DFT results

| Crystal | Symmetry | Case | Method | Remark | Result |
|---|---|---|---|---|---|
| α-Al2O3 | R-3c | interstitial Mo, charge +1, spin 1/2, about Ci symmetry, nucleus: Al with 6 O at 1.84 to 1.98 Å, 3.69 Å from the atom with the most spin, mean of 2 alike | DD-PBE0 on HSE06 geometries | the sign means little, as η is near 1 | e²qQ/h of ²⁷Al 2.90 MHz |
| wurtzite aluminium nitride | #186 | S(N)-Sc(Al) complex, charge 0, spin 1/2, about Cs symmetry, nucleus: Al with 4 N at 1.85 to 1.95 Å, 2.81 Å from the atom with the most spin | r²SCAN on HSE06 geometries | - | e²qQ/h of ²⁷Al 3.30 MHz; net spin within the atom's Voronoi cell 0.014 electrons |
| 3C-carborundum | - | Al(Si)-B(Si) complex, 3C polytype, charge -1, spin 1/2, about Cs symmetry, nucleus: Al with 4 C at 1.96 to 2.12 Å, part of the defect, 2.12 Å from the atom with the most spin | PBEsol on HSE06 geometries | - | e²qQ/h of ²⁷Al 10.1 MHz; net spin within the atom's Voronoi cell 0.050 electrons |
| ferroelectric orthorhombic hafnium(IV) oxide | - | Al(Hf)-F(O) complex, charge -1, spin 1/2, on the O site with 3 Hf at a mean 2.10 Å, about C1 symmetry, nucleus: Al with 5 O at 1.89 to 2.00 Å and 1 F at 1.94 Å, part of the defect, 3.94 Å from the atom with the most spin | r²SCAN on HSE06 geometries | this charge is never the stable one; the electron may be partly the host's own | e²qQ/h of ²⁷Al 4.21 MHz; net spin within the atom's Voronoi cell 0.001 electrons |
| C | Fd-3m | Al on C's site next to O on C's site, charge 0, spin 1/2, about Cs symmetry, nucleus: Al with 1 O at 1.71 Å and 3 C at 1.77 to 1.80 Å, part of the defect, 2.66 Å from the atom with the most spin | PBEsol on HSE06 geometries | - | e²qQ/h of ²⁷Al 23.1 MHz; net spin within the atom's Voronoi cell 0.010 electrons |